DFT results

formula & case & functional & remark & largest free energy barrier at 25 °C measured from the reactants or any preceding on- or off-pathway minimum [kJ mol⁻¹] & log10 of the per-bond transition state theory rate in s⁻¹ at 25 °C in 1 M etchant \\
\hline
the aqueous cleavage of the Si-N bond of Si(NH2)3-NH2 (a cluster model of silicon nitride) by water (helped by HF) & 3 further explicit waters, etchant at 1 mol/L, associative path & r2SCAN-D4/SMD//B3LYP-D4 & this method missed its lab check; ωB97M-V's Si-N barriers are far below those from measured etch rates & 64.1 & 1.6 \\